We ran SevenNet-l3i5+D3(BJ) (machine-learned potential) on YScNb<sub>2</sub>O<sub>8</sub> [P2] (remark: doubtful: the cell and its end members may not have kept one structure) and found that its ΔH<sub>mix</sub> relative to ScNbO<sub>4</sub> (P2/c) and YNbO<sub>4</sub> (P2/c) is 23.78 meV atom⁻¹.
We ran optB88-vdW on ordered LaCo<sub>4</sub>Al<sub>0.5</sub>Ga<sub>0.5</sub> [Immm] (remark: doubtful: it includes the strain energy of another functional's geometry) and found that its ΔE<sub>f</sub> is -0.19 eV per atom.
When AlNbO<sub>4</sub> [P2/c] (biaxially strained by -1% in the (100) plane) is calculated with HSE, the theoretical E<sub>g</sub> is 4.82 eV.
We ran GGA-PBEsol on Sr<sub>2</sub>YInAg<sub>2</sub>Se<sub>6</sub> [Cm] and found that its effective mass of electrons is 0.12 m₀.
We ran mBEEF on Ga3N2As [P3m1] (+2% biaxial strain in the (10-10) plane, other dimensions held) and found that its theoretical E<sub>g</sub> is 0.00 eV.
We ran AM05 on Cs<sub>2</sub>SnCl<sub>3</sub>Br [I4mm] and found that its average volume per atom is 39.5 Å3/atom.
We ran r2SCAN+D3(BJ) on ordered BiSbS<sub>1.5</sub>Te<sub>1.5</sub> [R-3m] and found that its lowest zone-centre optic mode frequency (negative when imaginary) is 16.18 cm^-1.
We ran HSE on Ga<sub>4</sub>As<sub>3</sub>Bi [P-43m] and found that its theoretical minimum direct band gap is 0.284 eV.
When LaRu2GeAs [I4mm] is calculated with r2SCAN+SOC, the ΔE<sub>f</sub> is -0.83 eV per atom.
We ran DFT-LDA on Al3InS6 [R3] and found that its ΔE<sub>f</sub> is -1.10 eV per atom.
When FrAgS [Cmcm] is calculated with GGA-PBEsol, the effective mass of electrons is 0.33 m₀.
When Cu<sub>2</sub>HgSiS<sub>4</sub> [I-42m] is calculated with GGA-PBEsol, the direction-averaged hole mass m<sub>h</sub> (harmonic mean) is 0.332 m₀, the G<sub>H</sub> is 30.22 GPa, the polycrystalline Young's modulus (Hill) is 81.02 GPa, the C11 is 112.1 GPa and the C12 is 74.74 GPa.